Simulation summary

When an O atom (neighbours Ga at 1.91 Å (which has 5 O), In at 2.09 Å (4 O), In at 2.13 Å (5 O); 3.06 Å from the defect) at an O vacancy (charge 0; the missing O was bonded to 2 In and 1 Ga; nearest metals In at 1.8 Å, In at 2.3 Å, Ga at 3.0 Å, Ga at 3.1 Å and Ga at 3.3 Å) in a-In-Ga-O (cation ratio In:Ga = 1:1) (broadened by 1 eV, energy scale aligned to the experimental peak of ZnO) is calculated with r2SCAN with half a core hole (remark: not checked against measurements; a learned potential made the glass), the O K-edge σ_abs at peak 1 of 3 is 0.94 Mb, the σ_peak (O K-edge, 2nd of 3 peaks) is 0.86 Mb and the O K-edge XANES intensity at the top of peak 3 of 3 (as a cross section) is 0.80 Mb.
When the mean spectrum of 8 random O atoms in low-density amorphous InGaZnO4 (5.53 g/cm³) (pristine, quenched model 3, 1 eV broadening, energies calibrated against the measured ZnO peak) is calculated with r2SCAN with a full core hole (remark: not checked against measurements; a learned potential made the glass), the O K-edge σ_abs at peak 1 of 2 is 0.93 Mb and the σ_peak (O K-edge, 2nd of 2 peaks) is 0.74 Mb.